When As16S17 (P1) is calculated with a photodiode's simulation (drift-diffusion, with HSE06's gap and AMSET on r2SCAN's bands), the photodiode bandwidth is 0.63 GHz, the bandwidth-efficiency product is 0.63 GHz, the saturation current density is 20.4 A/cm² and the quantum efficiency at 355 nm is 100 %.
When SnSiSe3 (C2/m) is calculated with a photodiode's simulation (drift-diffusion, with HSE06's gap and carriers and r2SCAN+rVV10's spectrum) (remark: for evenly absorbed light, since the calculation absorbs none), the photodiode bandwidth is 5.73 GHz and the saturation current density is 1745.3 A/cm².
We ran a photodiode's simulation (drift-diffusion, with HSE06's gap and AMSET on r2SCAN's bands) on ruarsite (RuAsS) (wavelength: 355, thickness: 2000, diameter: 50, bias: 3, gap: HSE06, bands: semilocal) and found that its photodiode bandwidth is 2.32 GHz, its quantum efficiency at 355 nm is 100 %, its bandwidth-efficiency product is 2.32 GHz and its saturation current density is 218.6 A/cm².
We ran a photodiode's simulation (drift-diffusion, with HSE06's gap and AMSET on r2SCAN's bands) on SbO(AsO4) (P212121) and found that its photodiode bandwidth is 3.98 GHz, its bandwidth-efficiency product is 3.97 GHz, its saturation current density is 232.5 A/cm² and its quantum efficiency at 248 nm is 100 %.
When CsMg4Sb2P (P4/mmm) is calculated with a photodiode's simulation (drift-diffusion, with HSE06's gap and AMSET on r2SCAN's bands), the photodiode bandwidth is 3.11 GHz, the bandwidth-efficiency product is 3.11 GHz, the saturation current density is 201.1 A/cm² and the quantum efficiency at 355 nm is 100 %.
We ran a photodiode's simulation (drift-diffusion, with HSE06's gap and carriers and r2SCAN+rVV10's spectrum) on KSbP$_2$S$_6$ (P2$_1$) (remark: for evenly absorbed light, since the calculation absorbs none) and found that its photodiode bandwidth is 1.07 GHz and its saturation current density is 527.4 A/cm².
When beta-monocalcium silicate (P$\bar{1}$) is calculated with a photodiode's simulation (drift-diffusion, with HSE06's gap and AMSET on r2SCAN's bands) (remark: for evenly absorbed light, since the calculation absorbs none), the photodiode bandwidth is 0.43 GHz and the saturation current density is 134.1 A/cm².
We ran a photodiode's simulation (drift-diffusion, with HSE06's gap and AMSET on r2SCAN's bands) on NaGe$_2$N$_3$ (Cmc2$_1$) (wavelength: 355, thickness: 2000, diameter: 50, bias: 3, gap: HSE06, bands: semilocal) (remark: for evenly absorbed light, since the calculation absorbs none) and found that its photodiode bandwidth is 1.47 GHz and its saturation current density is 238.8 A/cm².
We ran a photodiode's simulation (drift-diffusion, with HSE06's gap and AMSET on r2SCAN's bands) on Ba5In4Te4S7 (Imm2) and found that its photodiode bandwidth is 3.04 GHz, its bandwidth-efficiency product is 3.04 GHz, its saturation current density is 160.2 A/cm² and its quantum efficiency at 355 nm is 100 %.
We ran a photodiode's simulation (drift-diffusion, with HSE06's gap and AMSET on r2SCAN's bands) on PtYBr (P$\bar{3}$m1) (wavelength: 530, thickness: 600, diameter: 10, bias: 0.5, gap: HSE06, bands: semilocal) and found that its photodiode bandwidth is 1.97 GHz, its quantum efficiency at 530 nm is 100 %, its bandwidth-efficiency product is 1.97 GHz and its saturation current density is 180.0 A/cm².
When BiSbSe$_3$ (Pnma) is calculated with a photodiode's simulation (drift-diffusion, with HSE06's gap and AMSET on r2SCAN's bands), the photodiode bandwidth is 1.59 GHz, the bandwidth-efficiency product is 1.59 GHz, the saturation current density is 419.7 A/cm² and the quantum efficiency at 670 nm is 100 %.
We ran a photodiode's simulation (drift-diffusion, with HSE06's gap and AMSET on r2SCAN's bands) on Ge$_4$SiS$_6$ (Cc) and found that its photodiode bandwidth is 5.35 GHz, its bandwidth-efficiency product is 5.35 GHz and its saturation current density is 939.2 A/cm².
We ran a photodiode's simulation (drift-diffusion, with HSE06's gap and AMSET on r2SCAN's bands) on SnGaInO$_5$ (P2/m) and found that its photodiode bandwidth is 0.25 GHz, its bandwidth-efficiency product is 0.17 GHz, its saturation current density is 72.6 A/cm² and its quantum efficiency at 355 nm is 68 %.
When cesium lead tribromide (Pnma) is calculated with a photodiode's simulation (drift-diffusion, with HSE06's gap and AMSET on r2SCAN's bands) (remark: for evenly absorbed light, since the calculation absorbs none), the photodiode bandwidth is 0.10 GHz and the saturation current density is 21.9 A/cm².
When Ag2MgGeTe4 (I-42m) is calculated with a photodiode's simulation (drift-diffusion, with HSE06's gap and AMSET on r2SCAN's bands), the photodiode bandwidth is 24.59 GHz, the bandwidth-efficiency product is 24.59 GHz, the saturation current density is 1451.6 A/cm² and the quantum efficiency at 780 nm is 100 %.
When Ga$_4$CdSb$_4$Se (R3m) is calculated with a photodiode's simulation (drift-diffusion, with HSE06's gap and carriers and r2SCAN+rVV10's spectrum), the photodiode bandwidth is 132.67 GHz, the bandwidth-efficiency product is 114.25 GHz, the saturation current density is 46322.1 A/cm² and the quantum efficiency at 940 nm is 86 %.